Calculated properties

pristine CoSi₂(111) terminated by a complete Si–Co–Si triple layer, surface Co atom (bonded to 7 Si, and to Al of the adsorbate; 0.5 Å below the adsorbate-free surface's top heavy atom) beside reacted AlMeCl2 (split into AlCl2 (on Co) and CH3 (on Si)), coverage 0.91 per nm² by RPBE ΔSCF on r2SCAN+rVV10 geometries (remark: its lab check passed, but had no case like this; its calibration, in a metal, may not carry over; other products may be lower) → E_B(Co 2p3/2) (E_F = 0, calibrated to one experimental line) 778.54 eV
bare Co(0001), surface Co atom (bonded to 9 Co, and to N of the adsorbate; 0.2 Å above the adsorbate-free surface's top heavy atom) beside intact adsorbed 1,2,4-triazole, coverage 1.19 per nm² by RPBE ΔSCF on r2SCAN+rVV10 geometries (remark: its lab check passed, but had no case like this; its calibration, in a metal, may not carry over; about the mean of a spin-split line) → E_B(Co 2p3/2) (E_F = 0, calibrated to one experimental line) 778.21 eV